First-principles data

RPBE on rescaled rev-vdW-DF2 geometries gives substitutional Al at a lattice site 3.9 Å below the stepped Ru(10-15) surface (remark: the same calculation in rev-vdW-DF2 missed its lab check on pure metals) a reaction energy ΔE for host + Al(s) → Al-substituted host + Ru(s) of -0.78 eV.
r2SCAN+rVV10 on rescaled rev-vdW-DF2 geometries gives Si/Ti-terminated C54-TiSi2(131) with one Ti atom at 4.6 Å depth replaced by Al (crystal axes a, b, c in order of increasing length) (remark: the same calculation in rev-vdW-DF2 missed its lab check on pure metals) a reaction energy ΔE for host + Al(s) → Al-substituted host + Ti(s) of 2.84 eV.
RPBE on rescaled rev-vdW-DF2 geometries gives P in place of one Si atom 2.7 Å below the Si-terminated hexagonal MoSi2(10-11) surface (remark: the same calculation in rev-vdW-DF2 missed its lab check on pure metals) a P-on-Si defect formation energy E_f (chemical potentials: gas-phase PH3 − 3/2 H2 for P, elemental solid for Si) of 0.36 eV and a solute segregation energy (zero at the corresponding site 4.5 Å deep, negative where this site is more stable) of -0.09 eV.
r2SCAN+rVV10 on rescaled rev-vdW-DF2 geometries gives one oxygen atom incorporated on the cobalt sublattice of CoSi2 at 3.8 Å below the silicon-terminated (111) face (off-site relaxation of O) (remark: the same calculation in rev-vdW-DF2 missed its lab check on pure metals; the thin clean slab is slightly more stable with its upper planes slid) a substitution energy E_sub with μ_O = E(H2O) − E(H2) in the gas phase and μ_Co from FM bulk Co of 1.95 eV.
rev-vdW-DF2 gives As in place of one Si atom 0.4 Å below the Sc-terminated ScSi(010) surface (axes c < a < b) (remark: this method missed its lab check on pure metals) an As-on-Si defect formation energy E_f (chemical potentials: gas-phase AsH3 − 3/2 H2 for As, elemental solid for Si) of -1.28 eV and a solute segregation energy (zero at the corresponding site 5.4 Å deep, negative where this site is more stable) of -0.14 eV.
rev-vdW-DF2 gives one carbon atom incorporated on the nickel sublattice of NiAl at 4.3 Å below the aluminum-terminated (100) face (off-site relaxation of C) (remark: this method missed its lab check on pure metals; the clean slab may be magnetic; run without spin, though it may be magnetic) a substitutional incorporation energy of C from CH4 gas, with 2 H2 released and the displaced Ni placed in ferromagnetic solid Ni of 4.45 eV.
RPBE on rescaled rev-vdW-DF2 geometries gives hafnium incorporated at one aluminum lattice site in the surface plane of Al-terminated gamma-phase TiAl(110) (indices given with respect to the four-atom unit cell) (remark: the same calculation in rev-vdW-DF2 missed its lab check on pure metals) a reaction energy ΔE for host + Hf(s) → Hf-substituted host + Al(s) of 1.00 eV and a solute segregation energy (zero at the corresponding site 5.5 Å deep, negative where this site is more stable) of -0.38 eV.
RPBE on rescaled rev-vdW-DF2 geometries predicts that the Co/Si-terminated CoSi(100) slab with Ga substituted for one of its top-layer Si atoms (remark: the same calculation in rev-vdW-DF2 missed its lab check on pure metals; the clean slab may be magnetic) has a Ga-on-Si defect formation energy E_f (chemical potentials: gas-phase GaH3 − 3/2 H2 for Ga, elemental solid for Si) of -0.83 eV.
r2SCAN+rVV10 on rescaled rev-vdW-DF2 geometries gives a single copper solute atom on a substitutional site 4.4 Å below the (111) surface of iridium (remark: the same calculation in rev-vdW-DF2 missed its lab check on pure metals) a reaction energy ΔE for host + Cu(s) → Cu-substituted host + Ir(s) of 0.62 eV.
rev-vdW-DF2 gives one silver atom incorporated on the aluminum sublattice in the outermost plane of the aluminum-terminated (100) face of RuAl (remark: this method missed its lab check on pure metals) a reaction energy ΔE for host + Ag(s) → Ag-substituted host + Al(s) of 1.34 eV and a solute segregation energy (zero at the corresponding site 5.8 Å deep, negative where this site is more stable) of -2.03 eV.
BEEF-vdW on rescaled rev-vdW-DF2 geometries predicts that one F atom filling a single Ir vacancy 2.3 Å beneath the Al/Ir-terminated (110) facet of IrAl (off-site relaxation of F) (remark: the same calculation in rev-vdW-DF2 missed its lab check on pure metals) has an E_f(F_Ir) vs. HF(g) − 0.5 H2(g) and solid Ir of 2.36 eV and a solute segregation energy (zero at the corresponding site 4.4 Å deep, negative where this site is more stable) of -0.53 eV.
rev-vdW-DF2 gives substitutional Ag at a lattice site 2.2 Å below the stepped Rh(211) surface (remark: this method missed its lab check on pure metals) a reaction energy ΔE for host + Ag(s) → Ag-substituted host + Rh(s) of 0.96 eV and a solute segregation energy (zero at the corresponding site 4.5 Å deep, negative where this site is more stable) of -0.19 eV.
r2SCAN+rVV10 on rescaled rev-vdW-DF2 geometries gives one gallium atom replacing a host atom in the outermost atomic plane of the stepped (321) face of molybdenum (remark: the same calculation in rev-vdW-DF2 missed its lab check on pure metals) a Ga-on-Mo defect formation energy E_f (chemical potentials: gas-phase GaH3 − 3/2 H2 for Ga, elemental solid for Mo) of -3.26 eV and a solute segregation energy (zero at the corresponding site 4.0 Å deep, negative where this site is more stable) of -1.59 eV.
RPBE on rescaled rev-vdW-DF2 geometries gives a single S_Al defect 4.0 Å beneath the Al-terminated Al3Ta(110) surface (remark: the same calculation in rev-vdW-DF2 missed its lab check on pure metals) a S_Al defect formation energy with chemical potentials from gas-phase H2S minus H2 for S and the elemental solid for Al of 1.92 eV.
rev-vdW-DF2 gives W in place of one Si atom in the top plane of the Si-terminated MnP-type RhSi(011) surface (lattice parameters b < a < c) (remark: this method missed its lab check on pure metals; magnetic, but relaxed without spin) a reaction energy ΔE for host + W(s) → W-substituted host + Si(s) of 3.67 eV.
r2SCAN+rVV10 on rescaled rev-vdW-DF2 geometries gives one arsenic atom incorporated on the silicon sublattice in the outermost plane of the silicon-terminated (110) face of Mo3Si (remark: the same calculation in rev-vdW-DF2 missed its lab check on pure metals) an As-on-Si defect formation energy E_f (chemical potentials: gas-phase AsH3 − 3/2 H2 for As, elemental solid for Si) of -1.40 eV and a solute segregation energy (zero at the corresponding site 3.2 Å deep, negative where this site is more stable) of -1.87 eV.